Crystal  System  Theory  Remark  Result
α-cristobalite SiO2(101) surface with a single-silanol density of 4.9 nm⁻²  reaction O-Fe(C5H5)* + H2O → O-Fe(OH)* + CpH (co-reactant's ligand exchange; following O-H* + FeCp2 → O-Fe(C5H5)* + CpH; the grafted Fe is bonded to one O and one OH of the surface), surface supercell of 1.63 nm²  transition-state theory on HSE06-D3(BJ)//r2SCAN+rVV10  r2SCAN+rVV10 missed its lab check on barriers; the products lie above the transition state  log10 of the rate of crossing the barrier in s⁻¹ (from the gas at 1 Torr, per free site, 100 °C) 5.0; log10 of the rate of crossing the barrier in s⁻¹ (from the gas at 1 Torr, per free site, 200 °C) 4.4; log10 of the rate of crossing the barrier in s⁻¹ (from the gas at 1 Torr, per free site, 300 °C) 4.0; log10 of the rate of crossing the barrier in s⁻¹ (from the gas at 1 Torr, per free site, 400 °C) 3.7; log10 of the rate constant of crossing the barrier in s⁻¹ (from an intermediate, 100 °C) 3.8; log10 of the rate constant of crossing the barrier in s⁻¹ (from an intermediate, 200 °C) 5.6
monoclinic hafnia  indium–scandium complex (InHf–ScHf), charge -1, spin 1/2, about C1 symmetry, nucleus: O with 2 Hf at 2.01 to 2.12 Å and 1 In at 2.11 Å, 2.93 Å from the atom with the most spin  HSE06  a lower, rearranged state exists  principal ¹⁷O hyperfine value (smallest in size) -0.18 MHz; principal ¹⁷O hyperfine value (middle in size) -0.39 MHz; principal ¹⁷O hyperfine value (largest in size) -15.5 MHz; core-polarization part of the isotropic ¹⁷O hyperfine coupling 4.06 MHz